Computed values

crystal & symmetry & system & theory & remark & result \\
\hline
bare (111)-oriented rhodium surface & - & Mo atom (in MoO2; bonded to 2 O, and to 3 Rh of the surface) of the adsorbed product of the step MoO2Cl* → MoO2* + Cl* (earlier: MoO2Cl2 dissociates at its bond to Cl), adsorbate coverage of 1.01 per nm² & PBEsol ΔSCF on r2SCAN+rVV10 geometries & its lab check passed, but had no case like this; its calibration, in a metal, may not carry over; the product may have lower forms; less sure for a transition metal in a compound & binding energy E$_{b}$ of the molybdenum 3d5/2 level with respect to the Fermi energy after calibration to one experimental line 228.74 eV \\
a C vacancy near the interface of SiO2 on 4H-SiC(11-20) & - & 0.8 Å into the 4H-SiC from interface 2, at a site bonded to 1 O + 3 Si & TASK & one site in one model; a metastable level in HSE06; the defect moves or rebonds away from this site; the same calculation in HSE06 missed its lab check & thermodynamic charge-state transition energy (+2/+1) measured from the valence band top of 4H-SiC 1.94 eV \\
amorphous Al$_{2}$O$_{3}$ with 7.2 OH/nm² & - & MoO2Cl2 adsorbed on a full inhibitor layer of butylphosphonic acid (bound by BuPO3H2 + OH* → PC4H10O3* + H2O; 5.4 per nm²), 1.11 nm² supercell & HSE06-D3(BJ)//r2SCAN+rVV10 & not checked against measurements; one patch of a glass that a learned potential made; the reference layer relaxed to a lower form; the slab has a lower form & energy of molecular adsorption, with negative values meaning bound -0.46 eV \\
chlorine–tungsten neutral-atom pair in isolation & - & lowest potential curve found, separated-atom asymptote set to zero & scalar-relativistic r2SCAN & not checked against measurements & potential energy of interaction with the atoms 0.3 Å apart 7337.4 eV; potential energy of interaction with the atoms 0.35 Å apart 4903.8 eV; potential energy of interaction with the atoms 0.4 Å apart 3392.5 eV; potential energy of interaction with the atoms 0.45 Å apart 2388.3 eV; potential energy of interaction with the atoms 0.5 Å apart 1711.5 eV; potential energy of interaction with the atoms 0.6 Å apart 939.0 eV \\
amorphous indium-gallium oxide (3:1 In:Ga) & - & O atom (bonded to 2 In and 1 Ga at 1.81 to 2.09 Å), non-defective cell, melt-quench realization 1 & LAK on r2SCAN geometries & such values missed their lab check; a learned potential made the glass & nuclear quadrupole coupling constant C_Q of ¹⁷O 5.28 MHz \\
TiN & Fm-3m & A step (close-packed, with a square microfacet) on the N-ended (111) surface, unreconstructed, one layer high, from the vicinal (223) surface with terraces 12.0 Å wide, lowest-energy edge termination in PBEsol at midway chemical potentials, whose least coordinated atom is N with 3 neighbours, with 0.33 fewer N atoms per period than the crystal and its terraces would have & r2SCAN+rVV10 on rescaled PBEsol geometries & this method missed its lab check; a single point with large forces left, so relaxing it would change the energy; the unreconstructed terrace may be unstable against steps & step-edge formation energy per repeat (Δμ at the centre of the window between the elemental limits) -690 meV; step formation energy β per unit length (chemical potentials halfway between the elemental limits) -230.3 meV/Å; ledge energy per edge period in equilibrium with a pure titanium reservoir -1371 meV; ledge energy per edge period in equilibrium with a pure nitrogen reservoir -8 meV \\
W (110), bare & - & reaction Ru(tmm)(CO)3 → C7H5O3Ru* + H* (by C-H scission; Ru(tmm)(CO)3 = tricarbonyl(trimethylenemethane)ruthenium) at a full inhibitor layer of butanethiol (bound by BuSH → C4H9* + S* + ½ H2; 2.7 per nm²), less one molecule per cell,, 1.48 nm² surface unit cell, gas-phase pressure of 10 Pa & transition-state theory on rev-vdW-DF2//r2SCAN+rVV10 & not checked against measurements; a lower path may exist; from a constrained structure, not a true saddle; other bonds change too; the inhibitors move aside, over an unknown barrier; the top may be a constrained point on the way into the layer; with estimated vibrations & base-10 logarithm of the unimolecular rate constant from the adsorbed state in s⁻¹ at 250 °C -12.7 \\
H–Si(100)(2×1) with one Si–H bond per dimer atom & - & O atom (in O3Ru; bonded to Ru, and to Si of the surface) of reacted RuO4 (split into O2Ru (on Si) and 2 × O (on Si)), adsorbate coverage of 0.85 per nm² & PBEsol ΔSCF on r2SCAN+rVV10 geometries & not checked against measurements; other products may be lower & O 1s XPS chemical shift referenced to the O atom bonded to Ru in the free RuO$_{4}$ molecule -4.73 eV \\
amorphous In-Ga oxide (In:Ga = 1:1) & - & O vacancy holding one H (charge 0; as H on metal; the missing O was bonded to 1 In and 2 Ga; nearest metals In at 1.6 Å, Ga at 2.0 Å, Ga at 2.7 Å, Ga at 3.5 Å and In at 3.7 Å) & HSE06 on r2SCAN geometries & not checked against measurements; a learned potential made the glass; this form is never the stable one in HSE06 & In, Ga and H hyperfine-induced ESR width (SD of the full spectrum about its centre) 518.1 mT; standard deviation of the complete electron paramagnetic resonance line shape from hyperfine coupling to all indium, gallium and hydrogen nuclei but the single largest contributor 9.3 mT; spin participation number divided by the number of atoms in the cell (N ≈ 180) 0.025 \\
PSG with a 1:8 P:Si atomic ratio (modeled as Si$_{32}$P$_{4}$O$_{74}$) & - & reaction P-O + H2O → P-OH + H-O of one molecule with one P-O bond, 3 typical bonds, averaged & rev-vdW-DF2 on r2SCAN+rVV10 geometries & the same calculation in r2SCAN+rVV10 missed its lab check on reaction energies; the glass is a bond-switching model & energy of reaction from the separated gas molecule and glass, negative when energetically favored 0.16 eV \\
InGaZnO$_{4}$ quenched into the amorphous state at 3 K ps⁻¹ & - & Zn atom (bonded to 3 O; to 4 O without the defect; 2.83 Å from the defect) at interstitial H (charge -1; as a hydroxyl; nearest metals In at 2.5 Å, In at 2.5 Å, In at 2.7 Å, Zn at 2.8 Å and Zn at 2.8 Å) & LAK on r2SCAN geometries & such values missed their lab check; a learned potential made the glass; it may ionize in a larger cell; metals trap two of the electrons, and in HSE06 such forms are almost never as stable as charge +1; includes a lasting rearrangement of the glass & ⁶⁷Zn NQCC (C_Q) 25.4 MHz \\
amorphous 2:1:3 indium-gallium-zinc oxide & - & In atom (bonded to 5 O; 3.34 Å from the defect) at interstitial H (charge -1; as H on metal; nearest metals Ga at 1.6 Å, Ga at 2.0 Å, Zn at 2.6 Å, Zn at 3.1 Å and In at 3.3 Å) & HSE06 on r2SCAN geometries & such values missed their lab check, which had only other elements; a learned potential made the glass; usually not the lowest form at this charge & C_Q(¹¹⁵In) 242 MHz \\
LaI$_{2}$ & I4/mmm & at the r2SCAN equilibrium geometry & PBEsol & without dispersion, so weakly bound layers or chains may lie too far apart & ρλ along the a axis at constant λ 27.8 ×10⁻¹⁶ Ω m²; resistivity–mean free path product for transport along c, constant-λ approximation 800 ×10⁻¹⁶ Ω m²; ρλ (constant λ, from direction-averaged σ) 41.0 ×10⁻¹⁶ Ω m² \\
CH$_{2}$C(O)CHC(O)CHO + O → CH$_{2}$C(O)CHC(O)CO + OH reaction with all species adsorbed on Cu(111) & - & - & rev-vdW-DF2 & - & C-H bond length in the transition state (breaking bond) 1.40 angstrom; H-O separation at the saddle point for the nascent bond 1.20 angstrom; absolute value of the transition-state imaginary frequency, frozen slab 1126 cm⁻¹; transition-state net Bader charge of the adsorbate -1.71 e; ZPE(TS) − ZPE(reactant state) -0.16 eV \\
NH3 adsorbed on Mo(110) precovered with 1.7 (Cp) per nm² & - & 1.75 nm² cell & optB88-vdW//rev-vdW-DF2 & the same calculation in rev-vdW-DF2 missed its lab check on clean surfaces & adsorption energy E$_{ads}$ (negative = bound) -0.92 eV \\
wurtzite BeO & P6$_{3}$mc & N substitutional on O, charge 0, 1 unpaired e⁻, defect conc. 1E20/cm³ & HSE06 (partly with r2SCAN force constants) + T-matrix and Boltzmann transport & the same calculation in r2SCAN missed its lab check; leaves out scattering by the defect's spin or reorientation & average rate of phonon scattering by defects at 3 THz 3.3 ns⁻¹; average rate of phonon scattering by defects at 4 THz 12 ns⁻¹; average rate of phonon scattering by defects at 6 THz 88 ns⁻¹; average rate of phonon scattering by defects at 8 THz 130 ns⁻¹; average rate of phonon scattering by defects at 12 THz 65 ns⁻¹; average rate of phonon scattering by defects at 16 THz 58 ns⁻¹ \\
CH$_{3}$CH(CH$_{2}$)CH$_{3}$-covered Al/Ni-terminated NiAl(110) & - & surface cell area 0.94 nm² & RPBE//rev-vdW-DF2 & not checked against measurements; the surface itself rearranges; at best metastable in rev-vdW-DF2; a forced packing, past saturation & mean reaction energy per adsorbate for forming the adlayer from CH$_{4}$(g) and H$_{2}$(g), at 7.5 nm⁻² 6.66 eV \\
reaction AlH(Me-amd)* → Al(Me-amd)* + H* on Ir(111) & - & Me-amd: N,N'-dimethylacetamidinate & rev-vdW-DF2 & this method missed its lab check; a bond is so stretched that an adsorbate may be little more than its pieces & activation barrier relative to the adsorbed reactant 0.18 eV \\
4H-SiC & - & Si antisite on the C site, 4H polytype, charge +1, spin 1/2, on the quasi-cubic site of C, about C1 symmetry, nucleus: Si with 3 C at 1.85 to 1.87 Å and 1 Si at 2.22 Å, 2.22 Å from the atom with the most spin & HSE06 & the isotropic part lacks core polarization & ²⁹Si principal hyperfine coupling constant (smallest in magnitude) 15.7 MHz; middle principal silicon-29 HFC value by magnitude 17.0 MHz; largest-magnitude principal value of the ²⁹Si hyperfine tensor -40.3 MHz \\
dissociative electron capture by gaseous C$_{5}$F$_{12}$ to give CF$_{3}$CF$_{2}$CFCF$_{2}$CF$_{3}$⁻ and atomic fluorine & - & parent molecule: perfluoropentane & r2SCAN-D4//ωB97X-D3(BJ) & not checked against measurements & 0 K thermochemical threshold energy 2.10 eV \\
interstitial N at the NiAl(110)/Si-terminated 3C-SiC(111) interface & - & one solute atom per 1.16 nm², with SiC strained 1.4% and -0.6% to fit a 10:14 surface-cell match at 10.9° rotation & RPBE & the same calculation in r2SCAN missed its lab check; an idealized interface, with no sites tried inside the SiC & solute-induced change in the work of separation per solute atom in the Rice-Wang model, solute on the NiAl side after fracture (negative = embrittling) 1.08 eV \\
the reaction 10/3 RhAl(s) + Rh(Me-amd)(CO)2(g) → 2/3 Al2O3(s) + 2 AlN(s) + 13/3 Rh(s) + 15/4 C(s) + 9/4 CH4(g) & - & Me-amd: N,N'-dimethylacetamidinate & r2SCAN+rVV10//rev-vdW-DF2 & this method missed its lab check, putting depositions too far uphill & reaction energy (electronic) -9.31 eV; free energy of reaction, ΔG$_{r}$, at 200 °C and a partial pressure of 1 bar for each gas -9.28 eV; free energy of reaction, ΔG$_{r}$, at 300 °C and a partial pressure of 1 bar for each gas -9.24 eV; free energy of reaction, ΔG$_{r}$, at 400 °C and a partial pressure of 1 bar for each gas -9.19 eV \\
electron-impact ion-pair formation from gas-phase SbHCl giving SbCl⁺ and H⁻ & - & - & B2GP-PLYP-D3(BJ)//ωB97X-D3(BJ) & not checked against measurements & 0 K thermochemical threshold energy 10.26 eV \\
palladium–xenon neutral-atom pair in isolation & - & lowest potential curve found, separated-atom asymptote set to zero & scalar-relativistic CCSD(T) & not checked against measurements & potential energy of interaction with the atoms 1 Å apart 283.2 eV; potential energy of interaction with the atoms 1.1 Å apart 179.3 eV; potential energy of interaction with the atoms 1.2 Å apart 113.9 eV; potential energy of interaction with the atoms 1.3 Å apart 72.78 eV; potential energy of interaction with the atoms 1.4 Å apart 46.73 eV; potential energy of interaction with the atoms 1.5 Å apart 30.00 eV \\
bare Pt(111) & - & one impact of a neutral 6.8 eV Xe atom, incident at 45° from the normal, on a line that passes 0.89 Å from Pt at the top and 1.11 Å from Pt at the top, slab at 0 K & r2SCAN molecular dynamics & one trajectory, not a mean & maximum xenon penetration past the outermost surface atom (negative if short of it) -1.93 angstrom; closest approach d$_{min}$ of the incident particle to any Pt atom 2.12 angstrom; maximum E$_{recoil}$ over all Pt atoms of the slab 2.22 eV \\
ordered Sc$_{0.125}$Al$_{0.875}$N & Cm & O interstitial defect, alloy with ordered site occupancies & r2SCAN with HSE06 band edges & a lower state may be missing; a charge may not be stable; the carriers may be the host's own & maximum stable charge state 2 e \\
dissociative ionization of gas-phase GeBr$_{3}$ by electron impact to give GeBr$_{2}$⁺ + Br + 2e⁻ & - & - & PBE0-D3(BJ)//ωB97X-D3(BJ) & not checked against measurements & 0 K thermochemical threshold energy 11.15 eV \\
hydrogenated amorphous silicon-carbon alloy (a-SiC:H) with 42 at.% H (model composition Si$_{40}$C$_{44}$H$_{60}$) & - & reaction Si-Si + HCl → Si-Cl + H-Si of one molecule with one Si-Si bond, at a representative 2.4 Å Si–Si bond, attacked Si coordinated by 1 H, 1 C and 2 Si, leaving Si by 3 C and 1 Si at 89°, 111° and 119° to the bond & r2SCAN on r2SCAN+rVV10 geometries & barely checked against measurements; the glass is a bond-switching model; other bonds change too; probably about 0.2 eV too low, to judge by coupled cluster on molecules; the highest of 2 saddles & transition-state energy relative to the gas-phase molecule and pristine glass 1.63 eV; reaction barrier measured from the molecule's most stable state beside the bond 1.50 eV \\
dissociative ionization of gas-phase VO(NH$_{2}$) by electron impact to give V(NH$_{2}$)⁺ + O + 2e⁻ & - & - & B2GP-PLYP-D3(BJ)//ωB97X-D3(BJ) & not checked against measurements & 0 K thermochemical threshold energy 12.96 eV \\
cerium-doped tetragonal-phase HfO$_{2}$ (P42/nmc), doping level 6.25% of cation sites & - & epitaxially strained to the (111) plane of the polar phase at -2% biaxial strain, in its own lowest-energy orientation, single Hf$_{30}$Ce$_{2}$O$_{64}$ SQS & r2SCAN+rVV10 & the tetragonal cell is distorted, and is tetragonal only on average & mean Born dynamical charge of Ce 5.39 e; mean Born dynamical charge of Hf 5.11 e; mean Born dynamical charge of O -2.56 e \\
2H-MoTe2 (P63/mmc) with Ta on 12.5% of the Mo sites (1.6×10²¹ cm⁻³) & - & bulk layered crystal, periodic array of neutral dopants, at the undoped r2SCAN+rVV10 lattice, no spin-orbit coupling & r2SCAN on r2SCAN+rVV10 geometries & the same calculation in HSE06 missed its lab check; the band is ill-defined at some k-points; the sampled k-points may miss some valleys & hole optical effective mass 1.51 m_0; ħω_p 1.22 eV \\
layered hexagonal (held flat) GaN with Sc on 8.33% of the cation sites & - & clamped to the wurtzite phase's (0001) plane at +3% biaxial strain, one quasi-random Ga44Sc4N48 cell & LDA & not checked against measurements & energy relative to the wurtzite film 362.1 meV per formula unit \\